At the r2SCAN ΔSCF on r2SCAN+rVV10 geometries level, a Cl atom (bonded to Ge, and to Ir of the surface; one of 3 alike) of intact adsorbed GeCl4 on pristine iridium (111) substrate (coverage 0.98 per nm²) (remark: not checked against measurements; partly dissociated, with a bond stretched by over 18%; at best metastable, as a reacted form is lower) shows a BE(Cl 2p3/2) + Φ(adsorbate-free surface) − BE(Cl 2p3/2, Cl bonded to Ge in GeCl$_{4}$ gas) of -3.12 eV, a Cl 2p3/2 BE shift, initial-state part (adsorbate-free surface WF added, reference: Cl bonded to Ge in gas-phase GeCl$_{4}$) of -0.05 eV and a Cl 2p3/2 BE shift due to final-state effects, referenced to Cl bound to Ge in GeCl$_{4}$ vapor (WF of the adsorbate-free surface added to the BE) of -3.07 eV.

According to r2SCAN ΔSCF on r2SCAN+rVV10 geometries, a Cl atom (bonded to Ta; Cl-Ta 2.36 Å) of intact adsorbed TaCl5 on bare CoSi2(111), ending in a Si-Co-Si trilayer (coverage 0.91 per nm²) (remark: not checked against measurements; at best metastable, as a reacted form is lower; a charge-transfer final state, so the main line may lie higher) has a ΔE$_{B}$(Cl 2p3/2) + Φ(adsorbate-free surface), relative to the average over 5 Cl bonded to Ta in gaseous TaCl$_{5}$ of -2.95 eV and a final-state (screening) part of the Cl 2p3/2 shift (relative to Cl bonded to Ta in gaseous TaCl5, a mean over 5 such atoms, after adding the adsorbate-free surface's work function) of -2.03 eV.

At the r2SCAN ΔSCF on r2SCAN+rVV10 geometries level, a Cl atom (in Cl3Ta; bonded to Ta; accepting an H bond from O; one of 2 alike) of the adsorbed product of the step O-H* + O-TaCl4* → (O)2TaCl3* + HCl (earlier: TaCl5 binds at O-H and loses Cl as HCl) on hydroxylated α-Al$_{2}$O$_{3}$ (0001) facet with bridge-bonded OH at a surface concentration of 15.3/nm² (coverage 0.73 per nm²) (remark: not checked against measurements; the product may have lower forms) shows a core-level Cl 2p3/2 binding-energy shift relative to Cl bonded to Ta in gaseous TaCl$_{5}$, a mean over 5 such atoms of -3.37 eV, a Cl 2p3/2 CLS, initial-state component, relative to Cl bonded to Ta in TaCl$_{5}$(g), 5-atom mean of -2.69 eV and a final-state relaxation contribution to the Cl 2p3/2 core-level binding-energy shift vs. gaseous TaCl$_{5}$ (Cl bonded to Ta, mean over 5 such atoms) of -0.68 eV.

According to PBEsol ΔSCF on r2SCAN+rVV10 geometries, a Cl atom (bonded to Sn; Cl-Sn 2.33 Å; one of 3 alike) of intact adsorbed SnCl4 on (101) face of alpha-cristobalite SiO$_{2}$ with 2.4 O-bound trimethylsilyl groups and 2.4 OH groups per square nanometre (coverage 0.61 per nm²) (remark: not checked against measurements; one of several forms of this termination) has a Cl 2p3/2 BE shift (reference: Cl attached to Sn in SnCl$_{4}$ vapor) of -1.86 eV.

At the RPBE ΔSCF on r2SCAN+rVV10 geometries level, a Cl atom (bonded to Si, and to Ni of the surface) of intact adsorbed SiCl2 on bare NiSi (010) substrate (Pnma axes, b < a, c) (coverage 0.89 per nm²) (remark: not checked against measurements; the thin slab distorts; the surface is metastable, as it has a lower form; at best metastable, as a reacted form is lower) shows a BE(Cl 2p3/2) + Φ(adsorbate-free surface) − BE(Cl 2p3/2, Cl bonded to Si in SiCl$_{2}$ gas) of -2.30 eV.

According to r2SCAN ΔSCF on r2SCAN+rVV10 geometries, a Cl atom (bonded to Ti of the surface) of the adsorbed product of the step WCl5 → WCl4* + Cl* on bare TiN(100) (coverage 0.86 per nm²) (remark: not checked against measurements; may be in another magnetic state; the product may have lower forms) has a BE(Cl 2p3/2) + Φ(adsorbate-free surface) − BE(Cl 2p3/2, Cl bonded to H in HCl gas) of -6.83 eV, a Cl 2p3/2 BE shift, initial-state part (adsorbate-free surface WF added, reference: Cl bonded to H in gas-phase HCl) of -3.09 eV and a Cl 2p3/2 BE shift due to final-state effects, referenced to Cl bound to H in HCl vapor (WF of the adsorbate-free surface added to the BE) of -3.74 eV.

At the r2SCAN ΔSCF on r2SCAN+rVV10 geometries level, a Cl atom (bonded to 3 Ta of the surface; one of 3 alike) of reacted WCl5 (split into ClW (on Ta) and 4 × Cl (on Ta)) on bare Ta(110) (coverage 0.81 per nm²) (remark: not checked against measurements; other products may be lower) shows a BE(Cl 2p3/2) + Φ(adsorbate-free surface) − BE(Cl 2p3/2, Cl bonded to H in HCl gas) of -2.92 eV, a Cl 2p3/2 BE shift, initial-state part (adsorbate-free surface WF added, reference: Cl bonded to H in gas-phase HCl) of 1.30 eV and a Cl 2p3/2 BE shift due to final-state effects, referenced to Cl bound to H in HCl vapor (WF of the adsorbate-free surface added to the BE) of -4.22 eV.

According to HSE06 ΔSCF on r2SCAN+rVV10 geometries, a Cl atom (in Cl2HSi; bonded to Si; Cl-Si 2.04 Å) of reacted SiHCl3 (split into Cl2HSi (on O) and Cl (on Zn)) on hydroxylated wurtzite ZnO(0001) (5.6 bridging OH/nm²) (coverage 0.92 per nm²) (remark: not checked against measurements; the slab has an unscreened polarization field; other products may be lower) has a Cl 2p3/2 BE shift (reference: Cl attached to Si in SiHCl$_{3}$ vapor) of -3.18 eV.

According to PBEsol ΔSCF on r2SCAN+rVV10 geometries, a Cl atom (bonded to B) of intact adsorbed BCl3 on AlN(0001), with three F for every four top Al atoms (coverage 1.00 per nm²) (remark: not checked against measurements; the slab has an unscreened polarization field; a bond of the surface opens) has a Cl 2p3/2 BE shift (reference: Cl attached to B in BCl$_{3}$ vapor) of -0.94 eV.

At the HSE06 ΔSCF on r2SCAN+rVV10 geometries level, a Cl atom (bonded to Mo; accepting an H bond from O; Cl-Mo 2.36 Å) of intact adsorbed MoO2Cl2 on amorphous Ta$_{2}$O$_{5}$ surface with OH at an areal density of 4.7 nm⁻² (coverage 0.79 per nm²) (remark: not checked against measurements; one small patch, and a learned potential made the glass; the surface is metastable, as it has a lower form) shows a Cl 2p3/2 BE shift (reference: Cl attached to Mo in MoO$_{2}$Cl$_{2}$ vapor) of -3.16 eV.

According to PBEsol ΔSCF on r2SCAN+rVV10 geometries, a Cl atom (bonded to Hf of the surface) of reacted NbCl5 (split into Cl4Nb (on Hf and O) and Cl (on Hf)) on bare monoclinic-phase HfO$_{2}$ (-111) substrate (coverage 0.76 per nm²) (remark: not checked against measurements; other products may be lower) has a core-level Cl 2p3/2 binding-energy shift relative to Cl bonded to Nb in gaseous NbCl$_{5}$, a mean over 5 such atoms of -3.09 eV.

At the r2SCAN ΔSCF on r2SCAN+rVV10 geometries level, a Cl atom (bonded to Mo) of intact adsorbed MoOCl4 on clean, distorted cubic TaN(100) surface (coverage 0.65 per nm²) (remark: not checked against measurements; the thin slab distorts; the surface is metastable, as it has a lower form; partly dissociated, with a bond stretched by over 18%; the slab is probably too thin, so it may be 0.4 eV off; at best metastable, as a reacted form is lower) shows a BE(Cl 2p3/2) + Φ(adsorbate-free surface) − BE(Cl 2p3/2, Cl bonded to Mo in MoOCl$_{4}$ gas) of -5.42 eV, a Cl 2p3/2 BE shift, initial-state part (adsorbate-free surface WF added, reference: Cl bonded to Mo in gas-phase MoOCl$_{4}$) of -3.84 eV and a Cl 2p3/2 BE shift due to final-state effects, referenced to Cl bound to Mo in MoOCl$_{4}$ vapor (WF of the adsorbate-free surface added to the BE) of -1.58 eV.

According to r2SCAN ΔSCF on r2SCAN+rVV10 geometries, a Cl atom (bonded to Zr; accepting 2 H bonds from O; one of 4 alike) of intact adsorbed ZrCl4 on (0001) face of beta-Si$_{3}$N$_{4}$ bearing 6.0 OH and 6.0 NH species per square nanometre (coverage 0.67 per nm²) (remark: not checked against measurements; the surface is metastable, as it has a lower form; a bond of the surface opens) has a Cl 2p3/2 BE shift (reference: Cl attached to Zr in ZrCl$_{4}$ vapor) of -1.68 eV, an initial-state component of the Cl 2p3/2 binding energy shift with respect to Cl bound to Zr in gaseous ZrCl$_{4}$ of -0.72 eV and a screening contribution to the Cl 2p3/2 binding energy shift with respect to Cl bound to Zr in gaseous ZrCl$_{4}$ of -0.96 eV.

At the r2SCAN ΔSCF on r2SCAN+rVV10 geometries level, a Cl atom (bonded to As of the surface) of reacted ClF3 (split into Cl (on As), F (on As) and 2 × F (on Ga)) on bare GaAs(110) (coverage 0.74 per nm²) (remark: not checked against measurements; other products may be lower) shows a Cl 2p3/2 CLS relative to Cl coordinated to 3 F in an isolated ClF$_{3}$ molecule of -9.22 eV, an initial-state contribution to the Cl 2p3/2 core-level shift relative to Cl bonded to 3 F in gas-phase ClF$_{3}$ of -6.47 eV and a core-hole screening part of the Cl 2p3/2 CLS relative to Cl coordinated to 3 F in an isolated ClF$_{3}$ molecule of -2.75 eV.

At the HSE06 ΔSCF on r2SCAN+rVV10 geometries level, a Cl atom (in AlCl; bonded to Al; accepting an H bond from O) of the adsorbed product of the step O-H* + O-AlCl2* → (O)2AlCl* + HCl (earlier: AlCl3 monomer binds at O-H and loses Cl as HCl) on amorphous InGaZnO$_{4}$ surface with OH at an areal density of 6.9 nm⁻² (coverage 0.86 per nm²) (remark: not checked against measurements; one small patch, and a learned potential made the glass; the surface is metastable, as it has a lower form; the product may have lower forms) shows a Cl 2p3/2 BE shift (reference: Cl attached to Al in AlCl$_{3}$ vapor) of -3.07 eV.

At the r2SCAN ΔSCF on r2SCAN+rVV10 geometries level, a Cl atom (in AlCl2; bonded to Al; accepting an H bond from O; one of 2 alike) of the adsorbed product of the step O-H* + AlCl3 → O-AlCl2* + HCl on anatase TiO$_{2}$(001) hydroxylated to 4.7 terminal OH groups/nm² (coverage 0.78 per nm²) (remark: not checked against measurements; the real surface's full reconstruction is left out; the product may have lower forms) shows a Cl 2p3/2 BE shift (reference: Cl attached to Al in AlCl$_{3}$ vapor) of -2.00 eV, an initial-state component of the Cl 2p3/2 binding energy shift with respect to Cl bound to Al in gaseous AlCl$_{3}$ of -0.80 eV and a screening contribution to the Cl 2p3/2 binding energy shift with respect to Cl bound to Al in gaseous AlCl$_{3}$ of -1.20 eV.